Within vdW-DF-C09, N substituting for C (site 1 of 4) in Ge11SiC4 in Pm (1 in 8) (remark: doubtful: it includes the strain energy of another functional's geometry) is found to have a substitution energy of -0.74 eV. Pb on the Mo site in β-molybdenum diboride (1 in 8) was studied in hybrid DFT (HSE06), where its substitution energy equals 7.57 eV. Zn substituting for Pt (next to 6 Pt and 6 Sc) in ScPt2 in Fddd (1 in 16) was studied in DFT (r2SCAN), where its substitution energy equals 0.94 eV. Within r2SCAN+D3(BJ), Sb on the S site (next to 1 In, 2 Mg and 1 Sc) in orthorhombic InScMgS₄ in Imma, #74 (1 in 16) is found to have a substitution energy of 3.75 eV. Ba on the La site in cubic La₂SrO₄ in Fd3̄m, #227 (1 in 8) was studied in DFT (PBEsol), where its substitution energy equals 4.26 eV. Hf on the Zr site in orthorhombic In₃Zn₃Zr₂ in Pmmm, #47 (1 in 8) was studied in DFT (PBEsol), where its substitution energy equals 0.50 eV. Within OFR2, Ge on the Si site in trigonal Zn₄Sc₃Si₂ in P31m, #157 (1 in 6) (remark: doubtful: it includes the strain energy of another functional's geometry) is found to have a substitution energy of -0.09 eV. Within DFT (r2SCAN), N on the O site (next to 1 Co, 1 Cu and 2 Ni) in orthorhombic NiCoCuO₄ in Imma, #74 (1 in 16) (remark: doubtful: the reference from which the result counts may be unsound) is found to have a substitution energy of 2.70 eV. Ga on the Si site in hexagonal Hf₅Si₃ in P6₃/mcm, #193 (1 in 12) was studied in DFT (r2SCAN), where its substitution energy equals 0.61 eV. Within PET-OMat-S+D3(BJ) (machine-learned potential), Zn on the Se site (site 2 of 2) in gamma-indium monoselenide in R3m, #160 (1 in 14) is found to have a substitution energy of 2.74 eV. Within rVV10, Au on the Se site (site 1 of 3) in monoclinic HfSe₃ (hafnium triselenide) in P2₁/m, #11 (1 in 24) is found to have a substitution energy of 0.76 eV. Within DFT (r2SCAN), Ag on the Pt site (site 1 of 2) in cubic Al₁₆Pt₇Ti₆ in Fm3̄m, #225 (1 in 7) is found to have a substitution energy of 3.35 eV. Ta on the Zr site in tetragonal VTi₃Zr₂C₆ in P4/mmm, #123 (1 in 8) was studied in hybrid DFT (HSE06), where its substitution energy equals -0.58 eV. Hg on the Sb site (next to 6 Te) in trigonal GeSb₄STe₆ in P3̄m1, #164 (1 in 16) was studied in PET-OMat-S (machine-learned potential) (remark: doubtful: it includes the strain energy of another functional's geometry), where its substitution energy equals 0.39 eV. Within MACE-MPA-0 (machine-learned potential), Pb on the As site (5-fold site) in tetragonal Ni₃Ca₂As₄ in P4mm, #99 (1 in 16) is found to have a substitution energy of 1.41 eV. Within PET-OMat-S (machine-learned potential), Mn on the vanadium site in tetragonal FeVTi₂ in P4/mmm, #123 (1 in 8) is found to have a substitution energy of -0.77 eV. Within DFT (PBEsol), In on the Al site (site 2 of 2) in monoclinic Al₃Nb₂Hf₄C₃ in C2/c, #15 (1 in 6) is found to have a substitution energy of 0.09 eV. Sc on the Ca site in scheelite calcium tungstate (1 in 8) was studied in DFT (PBEsol), where its substitution energy equals 1.08 eV. Within DFT (PBEsol), Ti on the Zr site in cubic Ru₃ZrC in Pm3̄m, #221 (1 in 8) is found to have a substitution energy of 0.60 eV. Within r2SCAN+rVV10, Al on the Ge site (site 3 of 3) in triclinic Sn₃Ge₃Se₂Te₄ in P1, #1 (1 in 6) is found to have a substitution energy of -0.16 eV. O on the N site (next to 3 Nb and 3 Ti) in trigonal Nb₂TiZrN₄ in P3m1, #156 (1 in 16) was studied in DFT (r2SCAN), where its substitution energy equals -1.64 eV. Within rMS-RPBEl, Hf on the Sn site in cubic La₂Sn₂O₇ (lanthanum stannate) in Fd3̄m, #227 (1 in 8) (remark: doubtful: it includes the strain energy of another functional's geometry) is found to have a substitution energy of -5.55 eV. Cu substituting for Mn in Sc2MnGe2 in P4/mbm (1 in 6) was studied in DFT (PBEsol) (remark: not the ground state), where its substitution energy equals -0.17 eV. Zn on the Al site (14-fold site) in orthorhombic Al₃PtRu₂ in Cmmm, #65 (1 in 12) was studied in DFT (PBEsol), where its substitution energy equals 1.62 eV. Pt substituting for Si in SiO2 in P6322 (1 in 12) was studied in DFT (PBEsol), where its substitution energy equals 11.31 eV. Within PET-OMat-S (machine-learned potential), Cd on the Al site (site 1 of 2) in rhombohedral Ba₂AlTaO₆ (barium aluminum tantalate) in R3̄m, #166 (1 in 4) is found to have a substitution energy of 5.56 eV. Within r2SCAN+rVV10, N on the O site (site 1 of 3) in rhombohedral ZnMg₅O₆ in R32, #155 (1 in 24) is found to have a substitution energy of 5.96 eV. Within DFT (r2SCAN), Bi substituting for Pd (4-fold site) in Pd2Si in P31m (1 in 18) is found to have a substitution energy of 4.16 eV. Y substituting for Nb in palmierite-type Ba3Nb2O8 in R-3m (1 in 4) was studied in DFT (PBEsol), where its substitution energy equals 5.31 eV. Within DFT (r2SCAN), In on the Zn site in zinc silicate-II (1 in 12) is found to have a substitution energy of 1.84 eV. Ga substituting for Si (3-fold site) in CeCoSi2 in Cmcm (1 in 16) was studied in DFT (r2SCAN), where its substitution energy equals 0.48 eV. Within r2SCAN+SOC, Ag substituting for In in TaNb6In in Pm-3 (1 in 4) is found to have a substitution energy of 1.34 eV.